Calculated properties

With PBE, we obtain for orthorhombic ordered InP0.75Sb0.25 (Amm2, No. 38) (+2.4% uniaxial strain along [010]) a cell length a of 4.327 angstrom, a cell parameter along the b axis of 8.889 angstrom, a lattice parameter c of 12.12 angstrom, a density of 4.801 g/cc, a mean NN distance of 2.629 angstrom and a minimum distance from P to its nearest neighbors of 2.589 angstrom. Calculations on tetragonal ordered RuGe0.5Si0.5 (P4/mmm, No. 123) (at 8 GPa) with PBE yield a cell length a of 2.951 angstrom, a lattice parameter c of 5.932 angstrom, a density of 9.733 g/cc and a mean NN distance of 2.545 angstrom. With PBE+U, we obtain for triclinic ordered Ba0.25Sr0.75CrO3 (P1, No. 1) a cell length a of 5.508 angstrom, a cell parameter along the b axis of 5.508 angstrom and a lattice parameter c of 7.846 angstrom. With PBEsol, we obtain for orthorhombic Al2InP3 (Imm2, No. 44) a cell length a of 3.960 angstrom, a cell parameter along the b axis of 11.87 angstrom, a lattice parameter c of 5.600 angstrom, a density of 3.301 g/cc and a mean NN distance of 2.390 angstrom.